crystal & symmetry & system & theory & remark & result \\
\hline
La2GeMoO8 & I-4, tetragonal & neutral O-site vacancy (V_O) (next to 1 Ge), 24-site supercell, all Δμ = 0 relative to the elemental phases & DFT-PBEsol & - & defect formation energy 3.90 eV \\
TaNb3W3Mo & R3m & neutral Nb-on-W antisite (next to 1 Mo, 4 Nb, 3 Ta and 6 W), 32-atom cell & DFT-r2SCAN & - & mean outward shift of the defect site's first shell of neighbours 0.014 Å; largest shift of a host atom 0.023 Å \\
ordered Sn0.1Ge0.9 & I-4m2, tetragonal & - & GFN1-xTB (tight binding) & - & density of states within about 0.4 eV of the Fermi level 0.076 states/eV per atom \\
Hf2BiNaO6 & C2/m, monoclinic & Nb substituting for Hf (Nb_Hf), 1-in-6 replacement & PBEsol+DMFT & - & largest lasting moment of a d shell in the paramagnet 0.922 μB; largest instantaneous moment of a d shell 1.531 μB \\
Zr6NO2 & Pnnm & (001) surface, 9.7 Å film & vdW-DF2 & - & work function 3.46 eV \\
PdCo3(100) surface & I4/mmm, tetragonal & 3.6 Å thick film & TM & - & work function 4.71 eV \\
Co3Ru5(11-20) surface & P3m1, trigonal & 4.0 Å thick film & DFT-PBEsol & - & density of states within about 0.2 eV of the Fermi level 1.320 states/eV per atom; spin polarisation near the Fermi level -4.38 %; largest spin moment on one atom 1.799 μB \\
ZnNi4Sc5(101) surface & P4/mmm, tetragonal & 12.4 Å thick film & TASK & - & work function 3.23 eV \\
SnNiMn(110) surface & F-43m, cubic & 10.2 Å thick film & DFT-HSE06 & - & density of states within about 0.2 eV of the Fermi level 0.404 states/eV per atom; largest spin moment on one atom 4.350 μB \\
PbTi2Ba3O9 & Amm2, orthorhombic & - & DD-RSH-CAM & - & calculated widest gap near the Fermi level 2.505 eV; calculated gap between filled and empty levels 2.505 eV \\
HgK2Te2 & Ibam, orthorhombic & Sb substituting for Te (Sb_Te), 1-in-12 replacement & r2SCAN+rVV10 & doubtful: it includes the strain energy of another functional's geometry & substitution energy 1.66 eV \\
TaAs(10-10) surface & P63/mmc, hexagonal & 14.4 Å thick film & r2SCAN+SOC & - & density of states within about 0.2 eV of the Fermi level 0.518 states/eV per atom \\